First-principles data

[B2GP-PLYP-D3(BJ)//ωB97X-D3(BJ)] the gas-phase dissociation Te(OH)2 → Te(OH) + OH (remark: not checked against measurements): bond strength (BDE, 0 K) = 2.81 eV
[HSE06 on r²SCAN+rVV10 geometries] Hf0.5Zr0.5O2 in the antipolar Pbca phase with Mo substituting on 12.5% of cation sites and cation vacancies on 6.25% of cation sites compensating the charge, stress-free, one quasi-random Zr14Hf12Mo4O64 cell (remark: not checked against measurements): highest occupied level relative to that of the polar Pca2_1 phase, aligned at the anions = -0.01 eV, conduction-band offset relative to the polar Pca21 phase (anion-aligned) = -0.16 eV
[r2SCAN] Se-doped InGaZnO4 (R3m, 6.25% of O sites substituted, 3.1×10²¹ cm⁻³), crystal with Ga and Zn in separate layers, periodic array of neutral dopants, site beside 1 Ga and 3 Zn, at the undoped r2SCAN lattice, site symmetry 3m, no spin-orbit coupling (remark: not checked against measurements; another form is close in energy, and other methods may prefer it): Ω_cell × rms electron–dopant matrix element M_kk′ for k and k′ 1.12 Å⁻¹ apart at 2.69 eV from the band edge = 51 eV Å³
[LAK on r²SCAN geometries] amorphous InGaZnO_x (In/Ga/Zn molar ratio 2/1/1), In atom (bonded to 6 O; to 5 O without the defect; 2.62 Å from the defect) at interstitial H (charge -1; as a hydroxyl; nearest metals In at 2.4 Å, In at 2.6 Å, Zn at 2.6 Å, In at 2.6 Å and In at 3.3 Å) (remark: such values missed their lab check, which had only other elements; a learned potential made the glass; it may ionize in a larger cell; metals trap two of the electrons, and in HSE06 such forms are almost never as stable as charge +1): nuclear quadrupole interaction constant C_Q(¹¹⁵In) = -121 MHz
[ωB97X-D3(BJ)] gaseous Ni(CO)3(SMe2), name: tricarbonyl(dimethyl sulfide)nickel: nickel–carbon distance (centre to ligand) = 1.814 Å, distance between the nickel and sulfur atoms = 2.293 Å, smallest ∠(C–Ni–C) = 112 °, largest angle subtended at Ni by two C atoms = 113 °, narrowest C–Ni–S angle = 105 °, θ_max(C–Ni–S) = 106 °
[ωB97M-V/SMD//B3LYP-D4 with 12 explicit outer waters plus a DLPNO-CCSD(T) correction found without them] aqueous half-reaction [SnF2(OH)2(H2O)2] + 2 e⁻ ⇌ [SnF2(OH)2]²⁻ + 2 H2O (remark: the method's mean absolute error on like measurements is 0.09 V): standard potential E° vs. SHE = -0.49 V
[r2SCAN] V_O near the a-Al2O3/a-In3GaZn2O8 interface, 5.2 Å into the amorphous Al2O3 from interface 2, at a site bonded to 3 Al (remark: one site in one model; one charge is only metastable; the defect moves or rebonds away from this site; a lower structure may be missing; the same calculation in HSE06 missed its lab check): (+2/+1) charge transition level above the a-In3GaZn2O8 VBM = 4.41 eV, (+2/0) charge transition level above the a-In3GaZn2O8 VBM = 3.25 eV
[scalar-relativistic r²SCAN] isolated neutral Sc–Ta atom pair, lowest electronic state found: HOMO level at 0.3 Å separation = -5.81 eV, HOMO level at 0.35 Å separation = -6.58 eV, HOMO level at 0.4 Å separation = -6.31 eV, HOMO level at 0.45 Å separation = -6.23 eV, HOMO level at 0.5 Å separation = -6.18 eV, HOMO level at 0.6 Å separation = -6.22 eV
[r2SCAN] vacancy-compensated Ba-doped Pca2₁ ZrO2, Ba on 6.25% of cation sites and vacancies on 3.12% of O sites, (111) film at 0% biaxial strain, one quasi-random Zr30Ba2O62 cell (remark: not checked against measurements): a-axis length = 5.332 Å, lattice constant b = 5.070 Å, c-axis lattice parameter = 5.159 Å
[r²SCAN+rVV10] near-interface dangling-bond defect on a C atom bonded to three Si atoms, in SiO2 on the polar (0001)/(000-1) surfaces of 4H-SiC, 0.8 Å into the 4H-SiC from interface 2, the C face, (000-1), of 4H-SiC against SiO2, total charge 0, reaction: C• + HF → C-F + H (remark: one path at one site in one model; not checked against measurements): energy of the initial state with respect to the neutral dangling bond plus free HF = -0.45 eV, E_TS relative to neutral DB + HF(g) = 2.67 eV, final-state energy on the reaction path, measured from the unreacted neutral dangling bond and isolated HF = 2.07 eV, reaction energy from isolated reactants to isolated products = 2.22 eV
[HSE06 on r²SCAN geometries] a-InGaZnO4 at a low density of 5.53 g/cm³, O atom (bonded to 1 Ga and 2 Zn at 1.86 to 1.98 Å), defect-free, quenched sample 5 (remark: such values missed their lab check; a learned potential made the glass): ¹⁷O quadrupolar coupling constant C_Q = 5.12 MHz
[r²SCAN on PBEsol geometries] amorphous-phase Ru30Al45O25, melt-quenched (remark: its elements have begun to separate, so it may depend on the cell's size; a learned potential made the glass): approximate ruthenium share of the summed partial densities of states at the Fermi energy = 95 %, approximate aluminum share of the summed partial densities of states at the Fermi energy = 4 %, approximate oxygen share of the summed partial densities of states at the Fermi energy = 2 %
[r²SCAN+rVV10] monoclinic (P21/c) HfO2 with Ti on 6.25% of the cation sites, clamped to the polar phase's (111) plane at 0% biaxial strain, in its own lowest orientation, one quasi-random Hf30Ti2O64 cell (remark: not checked against measurements; the monoclinic phase is strongly distorted): min(a_pc, b_pc, c_pc) = 5.030 Å, intermediate axis length of the pseudocubic unit cell = 5.145 Å, longest pseudocubic lattice constant = 5.378 Å
[PBEsol on HSE06 geometries] wurtzite AlN (P63mc), Ge on N's site, charge +1, spin 1, about Cs symmetry, nucleus: Al with 3 N at 1.84 to 1.87 Å and 1 Ge at 2.32 Å, 2.32 Å from the atom with the most spin, mean of 2 alike (remark: the isotropic part lacks core polarization): a_iso(²⁷Al) = 29.1 MHz, ²⁷Al anisotropic hyperfine constant b (A∥ = a + 2b) = 7.53 MHz
[PBEsol + a Boltzmann size-effect model] CsCl-type OsAl, averaged over orientations, single crystal with fully diffuse surfaces (remark: not checked against measurements; its bulk resistivity comes from a calculation that missed its lab check): resistivity of a 5 nm wide square wire at 295 K = 17.4 uOhm cm, resistivity of a 10 nm wide square wire at 295 K = 11.7 uOhm cm, resistivity of a 20 nm wide square wire at 295 K = 8.78 uOhm cm, resistivity of a 50 nm wide square wire at 295 K = 7.14 uOhm cm
[HSE06] amorphous In-Zn-O with In:Zn = 1:3, O vacancy (charge +1; the missing O was bonded to 2 In and 2 Zn; nearest metals In at 1.8 Å, In at 2.3 Å, Zn at 2.5 Å, Zn at 2.9 Å and Zn at 2.9 Å) (remark: not checked against measurements; a learned potential made the glass; it may ionize in a larger cell): relative energy E_rel (zero at the mean of the two neighboring charge states, positive for a never-stable form) = 0.69 eV